Simulation summary

single Zr adatom on a free-standing h-BN monolayer containing a single N vacancy, at the first-order saddle point of the penetration path; r²SCAN+rVV10; energy required to deform the sheet: 7.74 eV
one Cr atom on free-standing monolayer 1H-WSe2 with a vacancy of one W and three of its Se neighbours (cut from the upper face), at the transition state for passing through; r²SCAN+rVV10; energy required to deform the sheet: 1.48 eV
one Xe atom on free-standing pristine hexagonal bilayer SiO2, at the transition state for passing through; r²SCAN+rVV10; host-sheet strain energy E_strain: 0.77 eV; net spin magnetic moment μs: 0.00 μB
one Pd atom on defect-free freestanding single-layer 1T-PtSe2, at the first-order saddle point of the penetration path; r²SCAN+rVV10; energy required to deform the sheet: 4.95 eV
single Cs atom on freestanding pristine monolayer MoSe2 in the 1H phase, at the first-order saddle point of the penetration path; r²SCAN+rVV10; energy required to deform the sheet: 7.97 eV
In adatom on free-standing O-doped 1H-MoTe2 monolayer (one upper-face Te replaced by O), at the first-order saddle point of the penetration path; r²SCAN+rVV10; energy required to deform the sheet: 4.16 eV
one Rh atom on defect-free freestanding single-layer 1T-PtSe2, at the first-order saddle point of the penetration path; r²SCAN+rVV10; energy required to deform the sheet: 5.51 eV
one Ti atom on a free-standing trigonal-prismatic (1H) WS2 monolayer with two adjacent S top-bottom pairs missing, at the first-order saddle point of the penetration path; r²SCAN+rVV10; energy required to deform the sheet: 4.75 eV
single Fe atom on suspended single-layer GaSe with one V_Se in the top face, at the first-order saddle point of the penetration path; r²SCAN+rVV10; energy required to deform the sheet: 0.87 eV
Co/1H-WS2 monolayer with one upper-face S monovacancy (one Co atom, no substrate), at the first-order saddle point of the penetration path; r²SCAN+rVV10; energy required to deform the sheet: 3.63 eV